Compound; Symmetry; System; Method; Remark; Result
Ru(0001), with a quarter layer of O in hcp hollows (2×2); -; band of the Ru-C stretch of CH3 bonded to Ru (one mode per cell) at the reacting site after the step Pt(MeCp)Me3 → Pt(MeCp)Me2* + Me*, A_cell = 1.0 nm²; DFT (PBEsol); the product may have lower forms; mean length of the stretching bonds 2.119 Å
Si(100)-(2×1), with one F on each dimer atom; -; "etch step F(g) → F (on the site's own Si), with the surface's Si-Si parted (the first reaction of F• near the Si-Si dimer bond of (*Si)2(*SiF)SiF; biaxially strained by -2%), 1.14 nm² cell"; RPBE//r²SCAN+rVV10; "r2SCAN+rVV10 missed its lab check on barriers; a barrierless path may exist; another bond may react more easily; semilocal DFT tends to lower or remove radicals' barriers; the etchant has already bound at the start; the saddle covers only part of the step; the saddle may be that of another motion"; reverse barrier 0.59 eV
thermal ALD of Ir on Ir(100) from Ir(cod)Cp, then O3; -; doses: 10 Pa for 2 s then 100 Pa for 10 s, with 5 s purges, cod: 1,5-cyclooctadiene; a mean-field microkinetic model on optB88-vdW//rev-vdW-DF2 (worse than guessing on published processes); "this model missed its lab check; the model has no sink for the precursor's carbon, so any that stays limits growth; no growth of Ir, with solid IrO2 favoured; that may be false, as this functional puts deposition too far uphill"; net Ir growth per cycle (200 °C) 0.00 atoms/nm²
Mo(N(CH₃)₂)4* → Mo(N(CH₃)₂)3* + N(CH₃)₂* on the Si-terminated Mo₅Si₃(110) surface; -; -; RPBE//rev-vdW-DF2; this method puts whole depositions too far uphill; reaction energy (each species adsorbed separately) -0.83 eV
ordered Hf₀.₅Zr₀.₅O₂; Pc; (Al_Hf–Al_Hf) defect complex, polar orthorhombic phase, Hf and Zr in alternate (001) planes, charge -1, spin 1/2, about C1 symmetry, nucleus: Al with 5 O at 1.86 to 2.21 Å, part of the defect, 2.75 Å from the atom with the most spin; PBEsol on HSE06 geometries; "this charge is never the stable one; the isotropic part lacks core polarization"; "isotropic ²⁷Al hyperfine coupling a -4.00 MHz; axial ²⁷Al hyperfine coupling b (A∥ = a + 2b) 0.49 MHz"
Ta atom occupying an W site in amorphous W₃₆Si₁₄N₅₀; -; mean of the per-site values; RPBE on r²SCAN geometries; "not checked against measurements; a learned potential made the glass"; substitution energy (against bulk Ta and bulk W) -1.18 eV
interstitial Ru in amorphous WO₃; -; average of the lowest-energy sites of the cells; r²SCAN+rVV10 on r²SCAN geometries; "not checked against measurements; a learned potential made the glass; charge or spin leaves the guest in some cells; inside a band"; transition level above valence band (+1/0) 2.81 eV
polar Pca2_1 Hf₀.₅Zr₀.₅O₂(001) slab between two RuAl(110) electrodes held at the same potential; -; 8 cation planes thick, ordered alloy, CsCl-type RuAl strained to fit the film, abrupt single-domain model, polarization counted from cubic fluorite, with 1/2 O removed and 1/2 N added for each outermost cation at its top interface, polarized away from the top interface; HSE06 band edges on the r²SCAN+rVV10 line-up; this method missed its lab check; "electron barrier (interface that the polarization points away from) 2.06 eV; electron barrier (interface that the polarization points toward) 2.07 eV; hole barrier (interface that the polarization points away from) 3.71 eV; hole barrier (interface that the polarization points toward) 3.70 eV"